Calculated properties

ruthenium niobium oxide (RuNb2O7) [Pnna, #52] by r²SCAN+rVV10 -> volume 12 Å³/atom
Ge3As2Se3 [P4/mmm, #123] by r²SCAN+rVV10 -> volume 21 Å³/atom
Zn2O(CO3) [Cmcm, #63] by r²SCAN+rVV10 -> volume 10 Å³/atom
MoRe7Fe4 [R3m] by DFT-r2SCAN -> volume 14 Å³/atom